Computed values

A slab model of the (001) surface of NiSi (roughly 8 Å in thickness, outermost Ni sites occupied by Pt) was studied in HSE06, where its average DOS within approximately ±0.2 eV of the Fermi level equals 0.237 states/eV per atom.

The (10$\bar{1}$0) facet of Ti$_{2}$NbRu$_{6}$Al$_{3}$ (P$\bar{3}$m1) (7.4-Å-thick slab) was studied in rev-vdW-DF2, where its work function φ equals 4.4 eV.

Within r²SCAN, a neutral Ta vacancy ($\mathrm{Vac_{Ta}}$) (site 3 of 4) in Ta$_{4}$NbV$_{3}$C$_{4}$ (P3m1) (48 atoms per supercell, pure elements as reference) is found to have a formation energy E$_{f}$ of 5.2 eV.

Within HSE06, Nb$_{3}$WV$_{2}$C$_{6}$ (Pm) is found to have an average DOS within approximately ±0.4 eV of the Fermi level of 0.323 states/eV per atom.

Within HSE06, BaCa$_{7}$Pb$_{16}$ (Pm) is found to have a volume of 32 Å3/atom.

Within r²SCAN, the (10$\bar{1}$1) facet of Mo$_{6}$Cr$_{7}$ (R$\bar{3}$m) (12.3-Å-thick slab) is found to have a work function φ of 4.2 eV.

Na2Te2O7 (Imma) was studied in r2SCAN+D3(BJ), where its computed largest spacing between adjacent energy levels near the Fermi level equals 1.676 eV and its computed gap between the highest occupied and lowest unoccupied levels equals 1.676 eV.

The (100) surface of AlB2P2As (C2) (10.3 Å film) was studied in PET-MAD-S 1.6 (machine-learned potential), where its surface energy equals 1.3 J/m2.

W substituting for Ti in Heusler TiCo2Al (Fm-3m) (25% W) was studied in r²SCAN, where its average DOS within approximately ±0.4 eV of the Fermi level equals 0.316 states/eV per atom, its near-E$_{F}$ spin polarization equals 89.65 %, its total magnetization of the cell equals 6 Bohr magnetons and its highest spin magnetic moment among all atomic sites equals 1.010 Bohr magnetons.

A N substitutional on Se ($\mathrm{N_{Se}}$) (next to 1 Pt and 2 Sn) in VSn$_{2}$PtSe$_{8}$ (P2/m) (substituted fraction x = 1/16) was studied in HSE03, where its total magnetization of the cell equals 2.202 Bohr magnetons and its highest spin magnetic moment among all atomic sites equals 1.826 Bohr magnetons.

Within BEEF-vdW, the (111) facet of Pd$_{2}$P (Fm$\bar{3}$m) (16.3-Å-thick slab) is found to have a work function φ of 4.6 eV.

A N substitutional on O (NO) (site 1 of 3) in ScAg$_{3}$As$_{2}$O$_{8}$ (C2/m) (substituted fraction x = 1/16) was studied in r2SCAN+rVV10, where its substitution energy E$_{sub}$ equals 4.4 eV.

Within HSE03, Pd$_{6}$Ge$_{2}$Sb (P$\bar{6}$2m) is found to have a computed band gap E$_{g}$ of 0.0 eV.

Within LDA, the (10-10) surface of UHg2 (P6/mmm) (4.4 Å film) is found to have a work function φ of 4.7 eV.

Within rVV10, LiMgCl$_{2}$Br (P2$_{1}$/m) is found to have an aggregate shear-wave velocity V$_{S}$ of 2.073 km/s and a θ$_{D}$^el of 244.2 K.

LaMo11Ir4 (P1) (middle pair) was studied in MS1 (remark: doubtful: it includes the strain energy of another functional's geometry), where its binding energy E$_{b}$ of the defect pair (negative for attraction) equals -1.378 eV.